First-principles data

According to DFT (r2SCAN), HfNb<sub>2</sub>Mo<sub>8</sub> in C2/m has a spectral width of the hyperbolic regime of 0.00 eV and an average interband ε₂ between 800 and 2500 nm of 46.
According to DFT (r2SCAN), Y<sub>4</sub>NSe<sub>2</sub>S in P2/m has a spectral width of the hyperbolic regime of 0.00 eV and an average interband ε₂ between 800 and 2500 nm of 20.
According to DFT (r2SCAN), RhPdZn6 in P4/mmm has a spectral width of the hyperbolic regime of 0.00 eV and an average interband ε₂ between 800 and 2500 nm of 23.
At the DFT (r2SCAN) level, HfZr<sub>6</sub>Bi<sub>2</sub> in P-62m shows a spectral width of the hyperbolic regime of 0.00 eV and an average interband ε₂ between 800 and 2500 nm of 44.
At the DFT (r2SCAN) level, FeCoNi<sub>6</sub> in P4/mmm shows a spectral width of the hyperbolic regime of 0.00 eV and an average interband ε₂ between 800 and 2500 nm of 35.
According to DFT (r2SCAN), Mg8Au2Sn in Cm has a spectral width of the hyperbolic regime of 0.00 eV and an average interband ε₂ between 800 and 2500 nm of 47.
At the DFT (r2SCAN) level, Pd<sub>2</sub>AuSi<sub>4</sub> in R-3m shows a spectral width of the hyperbolic regime of 0.00 eV and an average interband ε₂ between 800 and 2500 nm of 33.
According to DFT (r2SCAN), Sr<sub>2</sub>LaPd<sub>2</sub> in P4/mbm has a spectral width of the hyperbolic regime of 0.00 eV and an average interband ε₂ between 800 and 2500 nm of 29.